Formula, Symmetry, System, Theory, Remark, Result, measured
(100)-oriented rock-salt ZrC surface, -, -, DFT-LDA, -, E_surf 1.96 J m⁻², ZrC (Fm-3m): mean surface energy 0.9 J/m²
monoclinic Cu2MgGeO4, C2/m, -, DFT (r2SCAN), -, volume 10.9 Å³/atom, -
tetragonal Pd5AuPb2, P4/mmm, -, DFT (r2SCAN), -, bulk modulus 136 GPa, -
tetragonal KSr5Ni8Zn4Ge7As5, P4mm, -, DFT (r2SCAN), -, volume 19.5 Å³/atom, -
CuMnP2S6, C2, -, r²SCAN+rVV10, -, shear modulus of elasticity 18 GPa; elastic modulus (E) 46 GPa, -
triclinic Li2Zn5RuMo16O56, P1, -, DFT (r2SCAN), the magnetic order is undecided, magnetization M 0.05 μB/atom, -
tetragonal Cd3SiAs2S2, P-4m2, -, G0W0 with spin-orbit coupling, -, computed bandgap 0.53 eV, -
triclinic LaAlBr6, P-1, -, "r²SCAN+U ΔSCF, scaled to measurement", -, estimated energy of the first Ce³⁺ 4f–5d absorption band 3.55 eV, -
Na3BiO4, P2/c, (010) surface, DFT (r2SCAN), -, E_surf 0.69 J m⁻², -
tetragonal SrY2Ge4O12, P4/nbm, -, DFT (r2SCAN), -, ρ_calc 4.69 g/cc; energy above the convex hull of competing phases 41 meV per atom; E_coh 5.70 eV/atom, -
monoclinic AgVP2S6, P2/c, -, r²SCAN+rVV10, -, sliding barrier ΔE_slide 1.83 meV/Å²; interlayer sliding barrier (at the harder gap if there are two) 1.83 meV/Å², -
(311)-oriented cubic VTc2Sb surface, Fm-3m, -, r²SCAN+rVV10, -, E_surf 2.42 J m⁻², -
ζ-V2O5, C2/m, interstitial Li, DFT (r2SCAN), may include the filling of a band, binding energy of a single interstitial Li atom 4.00 eV; voltage on addition of one Li atom 4.00 V, -
rhombohedral BaSrAs, R-3m, -, vdW-DF-cx, -, ρ_calc 3.59 g/cc; energy above the convex hull of competing phases 112 meV per atom; density of states at the Fermi energy 0.58 per eV per atom, -
(10-14)-oriented rhombohedral ScTaC2 surface, R-3m, -, the study of adsorption in HSE06 (starting from r²SCAN's structures), -, H adsorption energy (HSE06) -0.84 eV, -
(112)-oriented orthorhombic perovskite YScO3 surface, -, against: SiC, DFT (r2SCAN), -, ionisation energy I at the semilocal level 6.74 eV; semilocal electron affinity χ = E_vac − EC 1.64 eV, -